transition-state theory on r2SCAN+rVV10 gives the etch step (*Si)2Si(OH)2 + H2O(g) + H2O(g) → (*Si)Si(OH)3 + *SiH + H2O(g) (H2O breaking the Si-Si back bond, with a second H2O as the proton's relay; once the site has reacted with 1 H2O) on mono-H-terminated Si(100)-(2×1) (one H bonded to each dimer atom) (1.18 nm^2 surface supercell) (remark: this method missed its lab check on barriers) a log10 of the surface reaction rate constant in s⁻¹ at 25 °C, from the adsorbed state of -11.7, a log10 of the surface reaction rate constant in s⁻¹ at 250 °C, from the adsorbed state of -2.0 and a log10 of the surface reaction rate constant in s⁻¹ at 600 °C, from the adsorbed state of 3.2.

transition-state theory on ωB97M-V//r2SCAN+rVV10 predicts that the reaction O-SiPh(OMe)2* + H2O → O-Si(OH)(OMe)2* + C6H6 (co-reactant's ligand exchange; following O-H* + SiPh(OMe)3 → O-SiPh(OMe)2* + MeOH; the grafted Si is bonded to one O of the surface) on α-cristobalite SiO2(101) with 4.9 single silanols per nm² (1.63 nm² cell) (remark: r2SCAN+rVV10 missed its lab check on barriers) has a log10 of the surface reaction rate constant in s⁻¹, starting from the adsorbed state, at 300 °C of -6.6 and a log10 of the surface reaction rate constant in s⁻¹, starting from the adsorbed state, at 400 °C of -3.7.